{"formula": "(-111) face of bare monoclinic HfO2", "case": "ordered monolayer of the amine C4H11N (R-NH2 → RNH2*, R = butyl), 2.29 molecules/nm², 1 per cell", "xc": "BEEF-vdW on rev-vdW-DF2 geometries", "remark": "not checked against measurements", "per-molecule reaction energy ΔEr (from the uncoated surface and gaseous reactant, ΔEr < 0 favorable) [eV]": -1.28}
{"formula": "gas-phase reaction VO(OiPr)3 → VO(OiPr)2 + OiPr", "xc": "a collision-limit estimate on ωB97M-V//PBE0-D3(BJ)", "remark": "not checked against measurements; unsure, as CCSD(T) disagrees", "common logarithm of an upper bound on the high-pressure-limit rate constant in s⁻¹ at 200 °C": -15.6, "common logarithm of an upper bound on the high-pressure-limit rate constant in s⁻¹ at 300 °C": -9.0, "common logarithm of an upper bound on the high-pressure-limit rate constant in s⁻¹ at 400 °C": -4.4}
{"formula": "amorphous multicomponent oxide with In, Ga and Zn cations in a mole ratio of 5:1:6", "case": "O atom (bonded to 1 In and 3 Zn; 3.23 Å from the defect) at an O vacancy (charge 0; the missing O was bonded to 2 In and 1 Ga; nearest metals Ga at 1.5 Å, In at 1.8 Å, Zn at 3.2 Å, In at 3.3 Å and Zn at 3.4 Å)", "xc": "LAK on r2SCAN geometries", "remark": "such values missed their lab check; a learned potential made the glass; includes a lasting rearrangement of the glass", "electric quadrupole coupling constant C_Q of the O-17 nucleus [MHz]": 2.50}
{"formula": "gas-phase dissociative electron attachment e⁻ + MgCl(OtBu) → MgCl + OtBu⁻", "xc": "B2GP-PLYP-D3(BJ)//ωB97X-D3(BJ)", "remark": "not checked against measurements", "thermodynamic threshold (T = 0 K) [eV]": 2.33}
{"formula": "reaction 1/2 [RuF5]2(g) + 5/2 N2H4(g) → Ru(s) + 5/2 NHNH(g) + 5 HF(g)", "xc": "ωB97M-V with measured sublimation enthalpies", "remark": "this method missed its lab check", "298 K reaction enthalpy [eV]": -1.89}
{"formula": "F interstitial at the (112)[1-10] symmetric tilt GB in C11b MoSi2", "case": "A = 0.82 nm² per solute", "xc": "PBEsol", "remark": "not checked against measurements", "ΔE_seg for the preferred segregation site, vs an interstitial site in bulk MoSi2 (<0 = bound) [eV]": -3.38}
{"formula": "SiF3I* → SiF2I* + F* on the Si-terminated TaSi2(10-12) surface", "xc": "harmonic transition-state theory on RPBE//rev-vdW-DF2", "remark": "a lower path, on which other bonds change too, may exist; the reactant is unbound in this method, so this means little", "log10(k1/s⁻¹), forward step, T = 200 °C": 0.7, "log10(k1/s⁻¹), forward step, T = 300 °C": 2.7, "log10(k1/s⁻¹), forward step, T = 400 °C": 4.1}
{"formula": "LaNiSb", "sg": "P63/mmc", "case": "r2SCAN structure", "xc": "PBEsol", "G/A (ballistic) across (0001) [×10¹⁵ S/m²]": 0.114, "G/A (ballistic) across (10-10) [×10¹⁵ S/m²]": 0.231, "G/A (ballistic) across (11-20) [×10¹⁵ S/m²]": 0.227, "G/A (ballistic) across (10-11) [×10¹⁵ S/m²]": 0.221}
{"formula": "dissociation of adsorbed Co(NO) into adsorbed Co and adsorbed NO on the Si-terminated CoSi2(111) surface", "xc": "r2SCAN+rVV10//rev-vdW-DF2", "remark": "this method puts whole depositions too far uphill", "reaction energy for separately adsorbed reactants and products [eV]": 0.88}
{"formula": "aqueous conversion of [Ni(C2F3O2)(H2O)5]⁺ (octahedral, triplet, ligand bound by 1 carboxyl O) to [Ni(C2F3O2)(H2O)4]⁺ (octahedral, triplet, ligand bound by 2 carboxyl O)", "case": "balanced by liquid water; ligand, in any protonation state: trifluoroacetate", "xc": "PBE0-D3(BJ)/SMD//B3LYP-D4 with no outer waters", "remark": "not checked against measurements", "standard Gibbs energy change at 25 °C [kJ mol⁻¹]": 20.8}
{"formula": "amorphous In-Ga-Zn oxide (In:Ga:Zn = 1:4:1)", "case": "O atom (bonded to 1 In and 2 Ga; 2.86 Å from the defect) at an O vacancy holding two H (charge 0; as two H on metals; the missing O was bonded to 1 In and 2 Ga; nearest metals Ga at 2.1 Å, Ga at 2.4 Å, In at 2.5 Å, Ga at 2.9 Å and Ga at 3.3 Å)", "xc": "HSE06 on r2SCAN geometries", "remark": "such values missed their lab check; a learned potential made the glass", "electric quadrupole coupling constant C_Q of the O-17 nucleus [MHz]": 6.07}
{"formula": "substitutional Sc_Hf defect at the (010) 180° domain wall of Pca2_1 Hf0.5Zr0.5O2", "case": "X2^- mode changes sign across the DW, polar layers unshifted (locally Pbca), [001] layered cation ordering, q = -1, site (0, 0, 0) in the nonpolar reference cell, 1 defect/53 Å² of DW, DW motion by O shifts across the cation plane", "xc": "LDA on r2SCAN+rVV10 geometries", "remark": "not checked against measurements", "barrier to domain-wall motion in the defect-free reference, same wall area [eV]": 0.766}
{"formula": "(Gd, Nb)-codoped t-ZrO2 (P42/nmc) with dopants on 6.25% and 6.25% of cation sites, respectively", "case": "unstressed, disorder represented by a single Zr28Gd2Nb2O64 quasirandom cell", "xc": "r²SCAN", "remark": "not checked against measurements; 4f levels left out", "computed VBM–CBM gap (counting any defect levels) [eV]": 3.77}
{"formula": "gaseous GaEt2", "case": "name: diethylgallium", "xc": "CCSD(T)//ωB97X-D3(BJ)", "remark": "not checked against measurements", "IE_v [eV]": 6.78, "adiabatic ionization energy [eV]": 5.82, "vertical electron affinity (VEA) [eV]": 0.75, "EA_ad [eV]": 1.12, "VDE of the anion [eV]": 1.38}
{"formula": "I-adsorbed Cu(110) (θ = 8.4 I/nm², initially adsorbate-free surface)", "case": "0.72 nm² slab cell", "xc": "r2SCAN+rVV10", "remark": "a rebuilt layer, which a real surface needn't reach", "mean atoms-in-molecules (AIM) charge by Bader partitioning for added I with Cu coordination number 2 [e]": -0.31, "mean I-Cu bond distance for added I coordinated to 2 Cu [Å]": 2.581}
{"formula": "bare Ir(111)", "case": "surface Ir atom (bonded to 9 Ir, and to Al of the adsorbate; level with the adsorbate-free surface's top heavy atom) beside intact adsorbed AlMe2(OiPr), coverage 0.98 per nm²", "xc": "r2SCAN ΔSCF on r2SCAN+rVV10 geometries", "remark": "its lab check passed, but had no case like this; partly dissociated, with a bond stretched by over 18%", "EB(Ir 4f7/2) (EF = 0, calibrated to one experimental line) [eV]": 60.29, "Ir 4f7/2 BE shift from the substrate signal [eV]": -0.52, "initial-state contribution to the substrate-referenced iridium 4f7/2 binding-energy shift [eV]": -0.62, "final-state term of ΔEB(Ir 4f7/2) relative to the substrate peak [eV]": 0.10}
{"formula": "phosphosilicate glass with one P to eight Si (modelled as Si32P4O74)", "case": "one triplet O2 molecule, at one cell's bottleneck, in a ring of 9 Si, 1 P and 10 O atoms, centred 1.44 Å from the nearest atom of the undisturbed glass, closest contact O to O 2.55 Å, at the transition state", "xc": "r2SCAN+rVV10", "remark": "the glass is a bond-switching model; the search can miss sites where the gas takes an electron or reacts", "QTAIM charge of the molecule [e]": -0.04, "molecular spin moment ratio μ_mol/μ_free": 0.98, "molecular bond length [Å]": 1.222, "Δr_max of the host atoms [Å]": 1.71, "E_strain (glass) [eV]": 0.51}
{"formula": "the gas-phase dissociative electron attachment e⁻ + WCl3(NH2) → WCl2(NH2)⁻ + Cl", "xc": "r2SCAN-D4//ωB97X-D3(BJ)", "remark": "not checked against measurements; a ground state's spin is unsure", "thermodynamic threshold (T = 0 K) [eV]": 2.99}
{"formula": "α-cristobalite SiO2(101) with 4.9 single silanols per nm²", "case": "reaction O-SiMe3* + MoO2Cl2 → O-MoO2Cl* + SiMe3Cl (inhibitor's displacement; following O-H* + SiMe3(NMe2) → O-SiMe3* + HNMe2; the grafted Si is bonded to one O of the surface), 1.63 nm² cell", "xc": "transition-state theory on rev-vdW-DF2//r2SCAN+rVV10", "remark": "not checked against measurements", "log10 of the rate constant in s⁻¹ from the adsorbed state at 300 °C": -6.2, "log10 of the rate constant in s⁻¹ from the adsorbed state at 400 °C": -3.7}
{"formula": "bare TiN(100) surface", "case": "C atom (bonded to 2 H, O and C) of intact adsorbed BuOH, adsorbate coverage of 0.86 per nm²", "xc": "r2SCAN ΔSCF on r2SCAN+rVV10 geometries", "remark": "its lab check passed, but had no case like this; the hole is probably overscreened in this small cell", "EB(C 1s) (EF = 0, calibrated to one experimental line) [eV]": 287.99}
{"formula": "VAl3 (vanadium trialuminide)", "sg": "#139", "case": "(211)-oriented surface, outer planes as cut: Al/V/Al/Al at depths of 0.0/0.4/0.8/1.2 Å, axes: 3.8 × 3.8 × 8.3 Å", "xc": "RPBE//rev-vdW-DF2", "remark": "not checked against measurements", "vacuum work function [eV]": 3.89}
{"formula": "InGaZnO4 (amorphous)", "case": "O atom (bonded to 1 In, 2 Ga and 1 Zn; to 2 Ga and 1 Zn without the defect; 3.08 Å from the defect) at interstitial H (charge -1; as a hydroxyl; nearest metals Ga at 2.4 Å, Ga at 2.5 Å, Ga at 2.7 Å, In at 2.8 Å and Ga at 2.9 Å)", "xc": "HSE06 on r2SCAN geometries", "remark": "such values missed their lab check; a learned potential made the glass; it may ionize in a larger cell; metals trap two of the electrons, and in HSE06 such forms are almost never as stable as charge +1", "electric quadrupole coupling constant C_Q of the O-17 nucleus [MHz]": -1.85}
{"formula": "the gas-phase dissociation ZrCl(OMe)2⁻ → ZrCl(OMe) + OCH3⁻", "xc": "ωB97M-V//ωB97X-D3(BJ)", "remark": "not checked against measurements; a ground state's spin is unsure", "dissociation energy at 0 K [eV]": 4.31}
{"formula": "gas-phase ion-pair formation e⁻ + SnH2Et2 → SnH2Et⁻ + C2H5⁺ + e⁻", "xc": "r2SCAN-D4//ωB97X-D3(BJ)", "remark": "not checked against measurements", "thermodynamic threshold (T = 0 K) [eV]": 9.01}
{"formula": "gas-phase dissociative ionization e⁻ + Ni(CO)(CNMe) → Ni(CO)⁺ + CNMe + 2 e⁻", "case": "CNMe: methyl isocyanide", "xc": "r2SCAN-D4//ωB97X-D3(BJ)", "remark": "not checked against measurements", "thermodynamic threshold (T = 0 K) [eV]": 10.39}
{"formula": "2L MoS2 (R-type, AbA BcB → AbA CaC sliding)", "case": "out-of-plane pressure of 1 GPa, stacking labeled bottom to top, anions in uppercase", "xc": "LDA", "remark": "not checked against measurements", "EDW (shear wall, FK model) [eV/nm]": 1.287, "γDW (tensile, Frenkel-Kontorova) [eV/nm]": 2.071, "tensile DW width (FK model) [nm]": 4.82}
{"formula": "W in place of one Rh atom 0.8 Å below the Si-terminated MnP-type RhSi(011) surface", "case": "axes b < a < c", "xc": "r2SCAN+rVV10 on rescaled rev-vdW-DF2 geometries", "remark": "the same calculation in rev-vdW-DF2 missed its lab check on pure metals", "formation energy of substitutional W on the Rh site (referenced to the elemental solids) [eV]": 3.06, "ΔE_seg (this site minus the equivalent site at 3.3 Å depth) [eV]": 0.45}
{"formula": "CaF2 (calcium difluoride)", "sg": "#225", "case": "fluorite structure, (001)[110] shear, other stress components relaxed", "xc": "PBEsol", "remark": "past the first instability in r2SCAN", "shear force per unit deformed area at 21% shear strain [GPa]": 5.36, "shear force per unit deformed area at 24.5% shear strain [GPa]": 5.54, "shear force per unit deformed area at 28% shear strain [GPa]": 5.39}
{"formula": "gas-phase reaction IrCp(CO)(OH2) → IrCp(OH2) + CO", "xc": "r2SCAN-D4//PBE0-D3(BJ)", "remark": "not checked against measurements", "bond dissociation enthalpy (BDE) at 298 K [kJ mol⁻¹]": 301.1}
{"formula": "bare Si(100), with buckled dimers (p(2×2)) versus amorphous HfO2 with 6.7 OH per nm²", "case": "initial uptake of PCl3 with no inhibitor, precursor at 10 Pa", "xc": "transition-state theory on rev-vdW-DF2//r2SCAN+rVV10 (no better than guessing on published processes)", "remark": "this method missed its lab check on sticking probabilities; first steps on ideal surfaces, not a film's selectivity; one patch of a glass that a learned potential made; this approach missed its lab check on selectivity; uptake on bare Si may be too high", "common logarithm of the uptake rate on bare Si normalized to that on HfO2 at 400 °C": 4.3, "common logarithm of the uptake rate on bare Si normalized to that on HfO2 at 500 °C": 4.4, "common logarithm of the uptake rate on bare Si normalized to that on HfO2 at 600 °C": 4.2}
{"formula": "Ni_i in a-SiCN:H ([H] = 39 at.%)", "case": "mean of per-cell minimum-energy sites", "xc": "DD-PBE0 on r2SCAN geometries", "remark": "not checked against measurements; the glass is a bond-switching model; this method may prefer other sites; charge or spin leaves the guest in some cells; an electronic state is unsure; inside a band", "charge-state transition level (+3/+2) referenced to the VBM [eV]": -0.38}
{"formula": "calcium-doped HfO2, monoclinic P21/c polymorph, 3.12% cation-site substitution, 1.56% of O sites vacant as compensation", "case": "polar-phase (001) in-plane lattice, ε∥ = +3%, this phase in its lowest-energy epitaxial orientation, single quasirandom Hf31CaO63 supercell", "xc": "LDA", "remark": "not checked against measurements", "relative energy (polar Pca2_1 film = 0) [meV per formula unit]": -112.6}